Calculated properties

compound, symmetry, system, functional, remark, isotropic ⁶⁹Ga hyperfine coupling a [MHz], axial ⁶⁹Ga hyperfine coupling b (A∥ = a + 2b) [MHz]
wurtzite GaN, -, "nitrogen-phosphorus pair (N_{i}–P_{N}), charge 0, spin 1/2, about Cs symmetry, nucleus: Ga with 4 N at 1.90 to 1.94 Å and 1 P at 2.67 Å, 2.67 Å from the atom with the most spin, mean of 2 alike", r2SCAN on HSE06 geometries, the isotropic part lacks core polarization; in a test radical the isotropic part was over 25% off the all-electron value, 45.9, 7.84
monoclinic Ga2O3, -, "bismuth atom occupying a gallium lattice site (Bi_{Ga}), charge +1, spin 1/2, on the Ga site with 6 O at a mean 2.00 Å, about Cs symmetry, nucleus: Ga with 6 O at 1.91 to 2.12 Å, 3.16 Å from the atom with the most spin, mean of 2 alike", PBEsol on HSE06 geometries, the isotropic part lacks core polarization, 0.58, 0.41
zinc blende GaP, "F-43m, no. 216", "silicon-oxygen pair (Si_{Ga}–O_{P}), charge -1, spin 1/2, about C1 symmetry, nucleus: Ga with 3 P at 2.42 to 2.57 Å and 1 Ga at 2.81 Å, 2.81 Å from the atom with the most spin", r2SCAN on HSE06 geometries, this charge is never the stable one; the isotropic part lacks core polarization; in a test radical the isotropic part was over 25% off the all-electron value, 1959, 19.1
diamond cubic Si, Fd-3m, "Ga on Si's site next to S on Si's site, charge 0, spin 1/2, about C3v symmetry, nucleus: Ga with 3 Si at 2.38 Å and 1 S at 2.59 Å, part of the defect, 4.0 Å from the atom with the most spin", PBEsol on HSE06 geometries, probably depends on the cell's size; the isotropic part lacks core polarization, 7.97, 5.29
monoclinic O2Zr, -, "germanium-gallium pair (Ge_{Zr}–Ga_{Zr}), charge 0, spin 1/2, about C1 symmetry, nucleus: Ga with 4 O at 1.89 to 1.94 Å, part of the defect, 2.46 Å from the atom with the most spin", DD-PBE0 on HSE06 geometries, "a lower, rearranged state exists; the isotropic part lacks core polarization", -65.0, -1.63
MgO, Fm-3m, "Ga on Mg's site next to Ga on Mg's site, charge +1, spin 1/2, about C2v symmetry, nucleus: Ga with 6 O at 2.07 to 2.27 Å, part of the defect and with the most spin", DD-PBE0 on HSE06 geometries, this charge is never the stable one; the isotropic part lacks core polarization, 8164, 6.60
zinc blende AsGa, -, "hydrogen-tin pair (H_{i}–Sn_{Ga}), charge +1, spin 1/2, about C3v symmetry, nucleus: Ga with 4 As at 2.44 to 2.48 Å and 1 H at 2.74 Å, 4.1 Å from the atom with the most spin, mean of 3 alike", r2SCAN on HSE06 geometries, this charge is never the stable one; the isotropic part lacks core polarization; in a test radical the isotropic part was over 25% off the all-electron value, 65.3, 3.34
wurtzite OZn, "P63mc, no. 186", "nitrogen-gallium pair (N_{O}–Ga_{Zn}), charge +1, spin 1/2, about Cs symmetry, nucleus: Ga with 3 O at 1.87 to 1.88 Å and 1 N at 1.89 Å, part of the defect, 1.89 Å from the atom with the most spin", PBEsol on HSE06 geometries, the isotropic part lacks core polarization, -78.7, 2.09
InGaZnO4, P2/m, "Li on Zn's site next to Sn on Ga's site, Ga and Zn ordered in rows, charge +1, spin 1/2, about C1 symmetry, nucleus: Ga with 5 O at 1.86 to 2.10 Å, 1.98 Å from the atom with the most spin", r2SCAN on HSE06 geometries, the isotropic part lacks core polarization; in a test radical the isotropic part was over 25% off the all-electron value, -64.2, -1.24
4H-CSi, "P63mc, no. 186", "scandium-gallium pair (Sc_{Si}–Ga_{Si}), 4H polytype, charge -1, spin 1/2, on the hexagonal site of Si and the quasi-cubic site of Si, about Cs symmetry, nucleus: Ga with 4 C at 1.98 to 2.00 Å, part of the defect, 2.0 Å from the atom with the most spin", DD-PBE0 on HSE06 geometries, the isotropic part lacks core polarization, -80.9, 4.27
wurtzite AlN, P63mc, "Ga on Al's site next to Li on Al's site, charge 0, spin 1, about Cs symmetry, nucleus: Ga with 4 N at 1.92 to 1.95 Å, part of the defect, 3.17 Å from the atom with the most spin", PBEsol on HSE06 geometries, the isotropic part lacks core polarization, -33.8, -1.25
HfO4Zr, "Pc, no. 7", "gallium-aluminum pair (Ga_{Hf}–Al_{Hf}), polar orthorhombic phase, Hf and Zr in alternate (001) planes, charge -1, spin 1/2, about C1 symmetry, nucleus: Ga with 4 O at 1.90 to 1.96 Å, part of the defect, 2.76 Å from the atom with the most spin", HSE, this charge is never the stable one; the isotropic part lacks core polarization, -14.5, 0.47